First-principles data

DFT-r2SCAN gives orthorhombic Sr3Mn2N4 [Pnna, #52] an electron effective mass along [001] of 3.3 m_0, an electron effective mass along [100] of 4.8 m_0 and a conduction-band effective mass along b of 6.0 m_0.

DFT-r2SCAN gives monoclinic Y6GeAs5 [C2/m, #12] a bulk modulus of 79 GPa.

DFT-HSE06 gives hexagonal Sr5Pu3O12 [P-62m, #189] a calculated band gap of 0.00 eV.

DFT-r2SCAN gives hexagonal NbRhGe [P-6m2, #187] a free-carrier plasma frequency of 3.00 eV, a square root of the mean-square Fermi velocity of 4.50 ×10⁵ m/s, an interconnect figure of merit ρλ of 27.0 ×10⁻¹⁶ Ω m², a minimum plasma frequency of 1.99 eV, a max. plasma freq. of 3.39 eV and a resistivity–mean free path product along the best axis of 22.6 ×10⁻¹⁶ Ω m².

DFT-r2SCAN gives Nb5W4Mo [P4/mmm] a DOS(E_F) of 0.58 per eV per atom.

DFT-r2SCAN gives rhombohedral CuZnTi(PO4)3 [R3c, #161] a net magnetic moment μ of 0.00 μ_B/atom.

r2SCAN+U predicts that quadruple perovskite YCu3Mn4O12 has a stiffness matrix element C11 of 357 GPa, a stiffness matrix element C12 of 152 GPa and a stiffness matrix element C44 of 112 GPa.

r2SCAN+U predicts that orthorhombic manganese metagermanate [Pmma, #51] has a B/G ratio of 2.50, a longitudinal sound velocity of 7.20 km/s, a shear wave velocity of 3.68 km/s, a mean sound velocity v_m of 4.12 km/s, a Debye temperature θ_D of 564 K and a glass limit of κ_lat of 1.7 W/(m·K). In the lab, MnGeO3 (ilmenite structure, R-3) shows a longitudinal speed of sound of 6.96 km/s (polycrystal) and a transverse speed of sound of 3.61 km/s (polycrystal). In the lab, MnGeO3 (orthopyroxene (enstatite type), Pbca) shows a Debye temperature of 230 K (calorimetric, from heat capacity between 15.6 and 29 K).

r2SCAN+rVV10 gives monoclinic C2H8AgClN2O4 [P2_1/c, #14] an electron effective mass along [001] of 0.80 m_0, a conduction-band effective mass along b of 2.0 m_0 and an effective electron mass along a* of 5.8 m_0.

DFT-r2SCAN predicts that orthorhombic Gd3Si2O8Br [Ima2, #46] has a net magnetic moment μ of 0.00 μ_B/atom.

DFT-r2SCAN predicts that monoclinic lanthanum sulfate [C2/c, #15] has a dE_g/dP of 130 meV/GPa, a calculated V(dE_g/dV) of -6.73 eV and a bulk modulus under hydrostatic loading of 51.7 GPa.

DFT-HSE06 gives orthorhombic LiTl2CuSe2 [Ibam, #72] a calculated band gap of 0.80 eV.